Q: What does r2SCAN meta-GGA give for LiNi5Sn3(0001) (space group P3m1)?
A: The adsorption energy of intact CO2 (r²SCAN) is -0.09 eV.

Task: estimate the r2SCAN meta-GGA result for In5Rh3SiTe(100) (space group Fmm2).
Answer: adsorption energy of intact CO2 (r²SCAN) -0.26 eV